Hf3Ti3N4 [R32], at 8 GPa / revTPSS / N(E) within ~0.2 eV of E_F 0.391 states/eV per atom
orthorhombic Ni9Pt2Fe [Cmmm], (001)-plane biaxial strain: +4.5% / EAM (force field) / energy relative to the unstrained structure 18.74 meV per atom / average in-plane normal stress (+ tensile, − compressive) 4.776 GPa